Computed values

At the TASK level, Sc4C3 [I-43d] shows a calculated band gap of 0.80 eV. According to hybrid DFT (HSE06), Sc5Pt2Au3PbSn2Bi2 [P63mc] has a calculated band gap of 0.00 eV. At the r2SCANh level, Zn2Ti3O8 [R32] shows a calculated band gap of 3.44 eV. At the r2SCAN+rVV10 level, rock-salt YSb [Fm-3m] shows a calculated band gap of 0.00 eV.